Calculated properties

A surface N atom (bonded to 2 H and Si, and to Hf of the adsorbate; donating an H bond to N; level with the adsorbate-free surface's top heavy atom; one of 3 alike) beside the adsorbed product of the step N-H* + HfCl4 → N-HfCl3* + HCl on (0001)-oriented β-Si3N4 with surface concentrations of 6.0 × 10¹⁴ NH2/cm² and 6.0 × 10¹⁴ NH/cm² (coverage = 0.67/nm2) was studied in r²SCAN+rVV10 (remark: the product may have lower forms), where its r(N-H) equals 1.01 Å, its r(N-Si) equals 1.74 Å, its interatomic distance of the N-Hf bond (substrate to adsorbate) equals 2.42 Å and its H···N distance of the donated hydrogen bond equals 2.26 Å.